compound, symmetry, system, method, result
tetragonal ordered Cd0.25Zn0.75S, #121, -, hybrid DFT (HSE06), magnetic moment per atom 0.00 Bohr magnetons per atom
Sc2AsSe, Imma, -, DFT (r2SCAN), formation enthalpy -1.75 eV per atom
monoclinic AgCdGaTe3, #8, temperature: 300, Boltzmann equation in the hybrid HSE06, "mean phonon thermal conductivity at 300 K from Boltzmann transport with the HSE06 hybrid functional 2.29 W m-1 K-1; HSE06 Boltzmann-transport lattice thermal conductivity κ_l along the poorest-conducting direction at 300 K 2.13 W m-1 K-1; ratio of maximum to minimum directional lattice thermal conductivity at 300 K from the Boltzmann transport equation with HSE06 1.15; avg. phonon linewidth/frequency (300 K, BTE, HSE06) 2.91 %; wave-like tunneling fraction of κ_L at 300 K from the Boltzmann transport equation with HSE06 2.73 %"
cubic HfZr3O, #221, -, DFT (r2SCAN), bulk modulus K 135 GPa